* Mn(AsF6)F2 in Imm2: r2SCAN+U+rVV10 density ρ 3.88 g/cm³, energy above the convex hull of competing phases 64 meV per atom
* orthorhombic CuLiS in Ibam, no. 72: r2SCAN+rVV10 ΔE_f -0.81 eV per atom
* AuTaS2 in P63/mmc: r2SCAN bulk modulus B_0 122 GPa
* cubic Hf₄Ni₇Sn₆ in Im3̄m, no. 229: PBE total magnetic moment per atom 0.00 μB per atom
* KMo2F6 in I-4m2: r2SCAN+U total magnetic moment per atom 0.00 μB per atom
* triclinic H₆MgTa₄ in P1̄, no. 2: r2SCAN density ρ 11.92 g/cm³, cohesion energy 4.52 eV per atom, total DOS at the Fermi energy 0.127 per eV per atom
* Al2Cr2S5 in P1: r2SCAN largest atomic magnetic moment 3.32 Bohr magnetons, J_s 0.00 T, ferromagnetic stabilization energy relative to the lowest competing magnetic order -78 meV per magnetic atom
* RbYZnTe3 in Cmcm: PBE total magnetic moment per atom 0.00 μB per atom